Computed values

r2SCAN+rVV10 predicts that C10H16F6N10O2Si (#2) has an electron effective mass at 15° from the b axis of 4.1 m_e and an effective electron mass at 16° to the a* axis of 6.1 m_e. r²SCAN gives Ag1 Cs1 F6 Rh1 (#149) a m_e* (∥ ab) of 31 m_e. r²SCAN gives TlPdGaF6 (P312) a m_e* (∥ ab) of 26 m_e. r²SCAN gives alpha-SrSiO3 (C2/c) an electron effective mass at 4° from the a axis of 0.47 m_e, an electron effective mass along [010] of 0.47 m_e and a m_e* at 4° from the ab-plane normal of 0.50 m_e. r²SCAN gives CaZnOSe (P63mc) a m_e* (∥ ab) of 0.22 m_e and an effective mass of electrons along the crystallographic c axis of 0.29 m_e. r2SCAN+rVV10 gives Ge1 S1 Sb4 Te6 (#164) a m_e* (∥ ab) of 0.17 m_e and an effective mass of electrons along the crystallographic c axis of 0.49 m_e. r2SCAN+U gives Co2 La1 O5 Ra1 (#12) an electron effective mass along [010] of 1.0 m_e, an effective electron mass at 10° to the a* axis of 2.2 m_e and an electron effective mass at 10° from the c axis of 3.6 m_e. r²SCAN gives Gd1 La1 O2 Te1 (#107) a m_e* (∥ ab) of 2.3 m_e and an effective mass of electrons along the crystallographic c axis of 21 m_e. r2SCAN+rVV10 predicts that GeO (Pca21) has an electron effective mass along [010] of 0.73 m_e, an electron effective mass m_e* along the a direction of 0.95 m_e and an effective mass of electrons along the crystallographic c axis of 1.4 m_e. r²SCAN gives NaPtNpO6 (P-31c) a m_e* (∥ ab) of 33 m_e. r2SCAN+rVV10 predicts that I2 O18 S5 (#15) has an effective mass of electrons along the crystallographic c axis of 0.99 m_e, an electron effective mass along [010] of 5.1 m_e and an electron effective mass m* parallel to the reciprocal axis a* of 7.5 m_e. r²SCAN predicts that Li1 N3 Zr2 (#71) has an electron effective mass m_e* along the a direction of 0.23 m_e, an effective mass of electrons along the crystallographic c axis of 0.39 m_e and an electron effective mass along [010] of 1.2 m_e.